## strontium- and zirconium-codoped wurtzite AlN, with 12.5% and 12.5% of cation sites occupied, respectively, stress-free, one quasi-random Al36Sr6Zr6N48 cell, lowest unconstrained path found for polarization reversal in 48 formula units
HSE06 on r2SCAN+rVV10 geometries results
remark: not checked against measurements
energy barrier for polarization reversal: 37.4 meV per formula unit

## a-InGaZnO (In:Ga:Zn = 10:1:1), O atom (bonded to 2 In and 1 Zn; 3.46 Å from the defect) at an O vacancy holding two H (charge 0; as two H on metals; the missing O was bonded to 2 In and 1 Ga; nearest metals In at 1.8 Å, In at 2.1 Å, Ga at 2.9 Å, In at 3.2 Å and In at 3.5 Å)
r²SCAN results
remark: not checked against measurements; a learned potential made the glass; with the core hole its sign may differ
initial-state O 1s core-level binding energy shift relative to the O average in the defect-free film: -0.64 eV
O 1s binding energy shift without final-state effects, relative to the same atom in the absence of the defect: 0.02 eV

## cubic titanium(IV) carbide (Fm-3m, no. 225), Fe diffusion via vacancies, on C's site, paired with a vacancy of C
PBEsol on r2SCAN geometries results
remark: not checked against measurements; a lower path may be missing; activation energies built on it missed their lab check
migration energy for three-dimensional diffusion: 1.90 eV
highest saddle-point energy for solute jumps, relative to the most stable solute–vacancy pair: 1.90 eV

## interfacial Ge in the Ru(0001)/N-TiN(111) coincidence interface (N-terminated TiN), one solute atom per 1.01 nm², matched at 16:13 surface cells, rotated by 13.9°, TiN strained by 0.3% and 0.3%
r²SCAN results
remark: this method missed its lab check; an idealized interface, with no sites tried inside the TiN
ΔW_sep per solute atom (Rice-Wang), solute on the TiN fracture surface, negative for embrittlement: -1.26 eV
solute-induced change in the work of separation per unit area, with the solute left on the TiN fracture surface: -0.20 J m-2

## N diffusion in bulk fcc Ag
RPBE results
remark: the same calculation in r2SCAN missed its lab check
Qd, including any defect formation: 0.50 eV

## reaction Cu(Me-amd)* → Cu* + Me-amd* on Al-terminated θ-CuAl2(001) precovered with 21.9 Cu per nm², 1.46 nm² cell, Me-amd: N,N'-dimethylacetamidinate
optB88-vdW//rev-vdW-DF2 results
remark: the same calculation in rev-vdW-DF2 missed its lab check on clean surfaces' barriers; the layer has a lower arrangement that the search missed; the barrier may be too high, as the path starts above the reactants' lowest state; the surface itself rearranges; counts from the reactant's rearranged layer; the top may be too high, as its layer is in a higher form than the reactant's; the layer is metastable
saddle-point energy with respect to the gaseous reactant: -3.73 eV

## In-Ga-O in the amorphous phase (In:Ga at. ratio 1:2), O atom (bonded to 3 In and 1 Ga at 1.86 to 2.39 Å), defect-free, quenched sample 4
r²SCAN results
remark: such values missed their lab check; a learned potential made the glass
nuclear quadrupole coupling constant C_Q of ¹⁷O: 2.99 MHz
electric field gradient asymmetry parameter: 0.74

## diamond cubic elemental silicon, In_{Si}–Niᵢ center, net spin 0 μB at charge +1 and 1 μB at charge 0
DD-r2SCAN results
remark: such values missed their lab check
Eem for electron capture at q = +1 (vertical, if radiative): 0.92 eV
vertical optical ionization energy, electron to the conduction band, initial charge state 0: 1.08 eV
vertical luminescence energy for valence-band hole capture, initial defect charge 0: 0.07 eV
E_opt (vertical), hole photoionization to the valence band from charge +1: 0.22 eV

## bare monoclinic HfO2(-111), Si atom (in Br3Si; bonded to 3 Br, and to O of the surface) of reacted SiBr4 (split into Br3Si (on Hf and O) and Br (on Hf)), coverage 0.76 per nm²
r2SCAN ΔSCF on r2SCAN+rVV10 geometries results
remark: its lab check passed, but had no case like this; other products may be lower
Si 2p3/2 BE (vs. E_vac of the adsorbate-free surface, one-point calibration to experiment): 108.71 eV

## 4H-carborundum, point defect Ca_{Si}, 4H polytype, charge 0, spin 1, on the quasi-cubic site of Si, about Cs symmetry, nucleus: C with 3 Si at 1.81 to 1.82 Å and 1 Ca at 2.23 Å, 3.72 Å from the atom with the most spin
r2SCAN on HSE06 geometries results
net spin within the atom's Voronoi cell: 0.180 electrons

## amorphous LaAlO3, reaction La-O + H2 → La-H + H-O of one molecule with one La-O bond, lowest found in a search over such bonds
PBE0-D3(BJ) on r2SCAN+rVV10 geometries results
remark: barely checked against measurements; a learned potential made the glass; probably about 0.2 eV too low, to judge by coupled cluster on molecules; the search is unsure in glasses with a metal; the attacked bond doesn't fully break
relative TS energy ΔETS (w.r.t. the gas-phase reactant and guest-free glass): 0.22 eV

## (101) surface of α-cristobalite SiO₂ bearing 2.4 trimethylsiloxy and 2.4 OH groups per square nanometer, C atom (in a molecule with no bond to the surface; bonded to H, 2 C and Hf; one of 5 alike) of intact adsorbed HfCp(NMe2)3, coverage 0.61 per nm²
r2SCAN on r2SCAN+rVV10 geometries results
remark: one of several forms of this termination
ground-state partial charge on C from Bader analysis: -0.26 e
q_Bader(C) with the core hole (hole charge included): -1.27 e
screening electrons gained by the adsorbate with the core hole (Bader count, which overstates charge transfer): 0.05
full span of initial-state C 1s XPS shifts within the set of like atoms (highest − lowest): 0.09 eV